Simulation summary

formula; space group; case; functional; remark; result; experiment
WRuCo2; No. 119; -; PET-OMat-S (machine-learned potential); -; lowest zone-center optical phonon frequency (negative if imaginary) 149.9 1/cm; -
Cu2SiS3; No. 44; -2.25% biaxial strain in the (010) plane, other dimensions held; MS0; -; "strain energy 14.45 meV per atom; half-trace of the in-plane stress tensor (compression negative) -5.563 GPa"; -
KSc2F7; Cmmm; -; SevenNet-0+D3(BJ) (machine-learned potential); -; cell volume per atom 14.3 Å³/atom; -
AlB2N2P; No. 119; at 10 GPa; HSE06; -; calculated electronic band gap 1.98 eV; -
Na2LiTaS4; No. 111; +2% uniaxial strain along [100]; LDA; -; "strain energy 0.874 meV per atom; stress along the uniaxial loading direction (positive for tension) 0.528 GPa"; -
Ga7AlN5As3; No. 156; -1.5% biaxial strain in the (0001) plane; HSE06; -; "density of electronic states g(E) within roughly 0.4 eV on either side of the Fermi level 0.057 states/eV per atom; strain energy 5.664 meV per atom; half-trace of the in-plane stress tensor (compression negative) -4.143 GPa"; -
V2Cu3Ir3; No. 187; -; r2SCAN; -; electron-phonon resistivity at 300 K 37.0 μΩ-cm; -
Hf2ZnN; C2/m; -; PET-OMat-S (machine-learned potential); -; cell volume per atom 15.6 Å³/atom; -
Ta2W3Nb2; No. 166; -; PBEsol; -; "density of electronic states g(E) within roughly 0.2 eV on either side of the Fermi level 0.820 states/eV per atom; G_Hill 69.24 GPa; Young's modulus E in the Hill approximation 189.9 GPa; single-crystal elastic constant C11 336.7 GPa; single-crystal elastic constant C12 195.3 GPa; single-crystal elastic constant C13 208.9 GPa"; -
CsBr2; No. 12; -; TASK; -; calculated electronic band gap 2.46 eV; -
YLuAl6; No. 187; -; PET-OMat-S (machine-learned potential); -; lowest zone-center optical phonon frequency (negative if imaginary) 104.8 1/cm; -
CsAlC2S3O3; P1; -; mTASK; -; calculated electronic band gap 3.01 eV; -
CuAu-ordered copper aluminum diselenide; -; +0.8% uniaxial strain along [110]; LDA; without LO-TO splitting; highest optical phonon frequency at Γ 379 1/cm; -
Cd5OSe4; No. 119; on the lattice of Cd5OS4; HSE06; -; calculated electronic band gap 1.37 eV; -
Ca3SeC3; No. 187; -2.25% uniaxial strain along [0001]; HSE06; -; lowest zone-center optical phonon frequency (negative if imaginary) 88.68 1/cm; -
rutile tin dioxide; No. 136; +1.5% biaxial strain in the (100) plane, other dimensions held; WC; -; calculated direct gap Eg,dir 0.731 eV; SnO2 (P42/mnm): band gap = 3.5 eV (n-type electrode)